Calculated properties

With PBEsol, we obtain for the (010) face of TiTa (Cmmm) (film thickness 9.2 Å) a γ_surf of 2.29 J m⁻².

Calculations on the (010) face of RuCuBC (Amm2) (film thickness 7.0 Å) with PBEsol yield a γ_surf of 2.03 J m⁻².

With PBE+rVV10L, we obtain for the (100) face of WRuN (P4/nmm) (film thickness 5.7 Å) (remark: doubtful: it includes the strain energy of another functional's geometry) a γ_surf of 2.69 J m⁻².

Calculations on the (11-20) face of Pt2SSeTe2 (P3m1) (film thickness 5.8 Å) with PBEsol yield a γ_surf of 0.87 J m⁻².

With SevenNet-0 (machine-learned potential), we obtain for the (110) face of VCo2Si (Fm-3m) (film thickness 8.0 Å) a γ_surf of 1.43 J m⁻².

With PBE, we obtain for the (110) face of CoNiCu (I4mm) (film thickness 7.1 Å) a γ_surf of 2.03 J m⁻².

With PBE, we obtain for the (11-20) face of MgCdSSe (P3m1) (film thickness 6.3 Å) a γ_surf of 0.37 J m⁻².

Calculations on the (010) surface of BiSbSeTe2 (Cm) (6.4 Å film) with PBE yield a γ_surf of 0.28 J m⁻².

With PBEsol, we obtain for the (11-20) face of YInAl2N4 (R3m) (film thickness 7.8 Å) a γ_surf of 1.76 J m⁻².

With PET-MAD-S 1.6 (machine-learned potential), we obtain for the (100) face of AgAl5 (C2/m) (film thickness 14.1 Å) a γ_surf of 1.03 J m⁻².

Calculations on the (010) face of Ga3AlAs2P2 (Cm) (film thickness 7.9 Å) with r2SCAN yield a γ_surf of 0.83 J m⁻².

With SevenNet-0+D3(BJ) (machine-learned potential), we obtain for the (010) surface of Sc2GaN3 (Immm) (8.9 Å film) a γ_surf of 1.49 J m⁻².

Calculations on the (11-20) face of In2GaAlSb4 (R3m) (film thickness 6.8 Å) with MACE-MPA-0 (machine-learned potential) yield a γ_surf of 0.41 J m⁻².

With r2SCAN, we obtain for the (11-20) surface of AuCu (P-6m2) (7.1 Å film) a γ_surf of 1.15 J m⁻².

With SCAN, we obtain for the (11-20) face of ZrSiC2 (R3m) (film thickness 9.9 Å) (remark: doubtful: it includes the strain energy of another functional's geometry) a γ_surf of 1.26 J m⁻².

Calculations on the (11-20) face of AuCu2 (P-3m1) (film thickness 5.4 Å) with LDA yield a γ_surf of 1.63 J m⁻².

With r2SCAN, we obtain for the (010) face of Pt3NiSi4 (P2_1/m) (film thickness 8.8 Å) a γ_surf of 1.65 J m⁻².

Calculations on the (11-20) face of GaAlInP3 (P3m1) (film thickness 9.9 Å) with PBEsol+D3(BJ) (remark: doubtful: it includes the strain energy of another functional's geometry) yield a γ_surf of 1.05 J m⁻².

With PET-OMAD-S (machine-learned potential), we obtain for the (11-20) face of SrLi4CTe (R3m) (film thickness 10.6 Å) (remark: doubtful: the cells may differ in a second way, such as a distortion that only some of them made, so their differences needn't come from the stated change) a γ_surf of 0.34 J m⁻².

Calculations on the (10-10) surface of wurtzite AlN (P63mc) (5.4 Å film) with PBEsol+D3(BJ) (remark: doubtful: it includes the strain energy of another functional's geometry) yield a γ_surf of 2.55 J m⁻².

Calculations on the (11-20) face of gamma-MoC (P-6m2) (film thickness 4.3 Å) with r2SCAN (remark: doubtful: it includes the strain energy of another functional's geometry) yield a γ_surf of 3.59 J m⁻².

Calculations on the (010) surface of YTlBr4 (Cmmm) (20.9 Å film) with PBE (remark: doubtful: it includes the strain energy of another functional's geometry) yield a γ_surf of 0.03 J m⁻².

Calculations on the (001) surface of AgFeAs (P4/nmm) (12.2 Å film) with PBEsol (remark: doubtful: it includes the strain energy of another functional's geometry) yield a γ_surf of 0.85 J m⁻².

With PBEsol, we obtain for the (100) face of ordered Zr0.5Hf0.5O2 (I-4m2) (film thickness 4.0 Å) (remark: doubtful: it includes the strain energy of another functional's geometry) a γ_surf of 0.90 J m⁻².

With MACE-MPA-0 (machine-learned potential), we obtain for the (0001) face of ilmenite-type MgGeO3 (R-3) (film thickness 18.3 Å) a γ_surf of 1.02 J m⁻².

With PBE, we obtain for the (110) face of bcc Fe (film thickness 10.0 Å) a γ_surf of 2.50 J m⁻². In experiments on Fe (δ, Im-3m), the mean surface energy is 2.08 J/m² (solid at melting point).

Calculations on the (110) face of Pt2Mo-type MoNi2 (Immm) (film thickness 4.2 Å) with PBEsol yield a γ_surf of 2.46 J m⁻².

With PBEsol, we obtain for the (11-20) face of hexagonal WN (P-6m2) (film thickness 8.5 Å) a γ_surf of 2.03 J m⁻².

Calculations on the (110) face of NiCuAl2 (P4/mmm) (film thickness 4.1 Å) with LDA yield a γ_surf of 1.79 J m⁻².

Calculations on the (110) face of MnFeNi2 (Pmmm) (film thickness 8.0 Å) with LDA (remark: not the ground state; doubtful: it includes the strain energy of another functional's geometry) yield a γ_surf of 3.28 J m⁻².

Calculations on the (100) face of ordered W0.5Mo0.5N (Imm2) (film thickness 7.2 Å) with PBE yield a γ_surf of 1.85 J m⁻².

Calculations on the (111) face of face-centered cubic Pd (film thickness 4.5 Å) with PBE (remark: doubtful: it includes the strain energy of another functional's geometry) yield a γ_surf of 1.29 J m⁻². Experimentally, Pd (fcc, Fm-3m) has a mean surface energy of 2.1 J/m².